Calculated properties

1. Ta2GaC MAX phase, +1.2% [1-100] uniaxial strain: MACE-MPA-0 (machine-learned potential) lowest optical-branch frequency at the BZ center (negative for an imaginary mode) 59.86 cm⁻¹
2. C1 Mg1 Sc2 (space group R-3m), lattice parameters set to MgSc2O values: DFT-HSE06 lowest optical-branch frequency at the BZ center (negative for an imaginary mode) 120.6 cm⁻¹
3. zirconium molybdate (ZrMo2O8) (space group Pmn2_1), +1% [010] uniaxial strain: DFT-PBEsol lowest optical-branch frequency at the BZ center (negative for an imaginary mode) 29.37 cm⁻¹, mean high-frequency relative permittivity 3.738, directionally averaged long-wavelength refractive index 1.933
4. Ba2GaNbO6 (space group I4/mmm), on the lattice of Sr2GaNbO6: DFT-HSE06 lowest optical-branch frequency at the BZ center (negative for an imaginary mode) 143.4 cm⁻¹
5. Ca1 Pb1 Sr2 Te4 (space group P2/m): MACE-MPA-0 (machine-learned potential) lowest optical-branch frequency at the BZ center (negative for an imaginary mode) 42.61 cm⁻¹
6. Zn2Cd3SSe4 (space group Imm2): DFT-HSE06 lowest optical-branch frequency at the BZ center (negative for an imaginary mode) 39.77 cm⁻¹
7. Ca1 Ga6 Pd1 (space group P4/mmm): DFT-PBEsol lowest optical-branch frequency at the BZ center (negative for an imaginary mode) 46.22 cm⁻¹
8. In4 Lu1 S8 Sc1 (space group C2/m): PET-MAD-S 1.6 (machine-learned potential) lowest optical-branch frequency at the BZ center (negative for an imaginary mode) 50.02 cm⁻¹
9. Mg4 S4 Sn1 Te1 (space group R3m), lattice parameters set to Cd4SnS4Te values: DFT-PBEsol lowest optical-branch frequency at the BZ center (negative for an imaginary mode) 51.47 cm⁻¹
10. MgY3C (space group Pm-3m), +3% uniaxial strain along [110], other dimensions held: DFT-PBEsol lowest optical-branch frequency at the BZ center (negative for an imaginary mode) 92.68 cm⁻¹
11. Co6 Ge1 Si2 Zn3 (space group Cmmm), biaxial ε∥ = -1%, (001) plane: DFT-r2SCAN lowest optical-branch frequency at the BZ center (negative for an imaginary mode) 137.8 cm⁻¹
12. Cu1 Rh1 Sc1 Zr1 (space group F-43m), biaxial ε∥ = +1.5%, (001) plane: DFT-PBEsol lowest optical-branch frequency at the BZ center (negative for an imaginary mode) 81.49 cm⁻¹